First-principles data

Crystal & Space group & Case & Functional & Remark & Result \\
\hline
tetragonal Ta4N5 & I4/m, tetragonal & vanadium-on-Ta substitution & r2SCAN meta-GGA & - & Bader charge on V 1.57 e; local magnetic moment on V 1.35 Bohr magnetons; Ω_rel -2.3 Å3; shortest V-N interatomic distance 2.03 Å \\
orthorhombic titanium disilicide (TiSi2) & Fddd, orthorhombic & diffusion of interstitial vanadium, axes a < b < c & r2SCAN meta-GGA & - & net atomic charge of V from Bader analysis, lowest-energy state 0.49 e; m_V, lowest-energy state 0 Bohr magnetons; ΔV_rel (ground state) 18.9 Å3; shortest V–Si interatomic distance in the most stable configuration 2.30 Å; shortest V–Ti interatomic distance in the most stable configuration 2.46 Å \\
substitutional V on the Ru site in amorphous Ru50Zr50 & - & mean over sites & r2SCAN meta-GGA & a learned potential made the glass & Bader charge on the V atom 0.29 e; Bader volume of V 14.7 Å3; magnetic moment of V 0.9 Bohr magnetons; distance between V and the closest atom 2.36 Å \\